Simulation summary

TASK run on oxygen vacancy near the a-Al₂O₃/a-SiO₂ interface, 0.6 Å into the amorphous Al2O3 from interface 1 (remark: one site in one model; a metastable level in HSE06; a lower structure may be missing; the same calculation in HSE06 missed its lab check) finished: transition level above valence band of amorphous Al2O3 (+2/+1) = 2.38 eV